Compound; Symmetry; Theory; Modulus of rigidity [GPa]; Tensile modulus [GPa]
NbSb2; C2/m; PBEsol; 76; 185
Os2TiSn; Fm-3m; r2SCAN+rVV10; 137; 349
CuAu3Al2; Pmc21; r²SCAN; 29; 82
Sc4HfN5; Immm; r²SCAN; 179; 424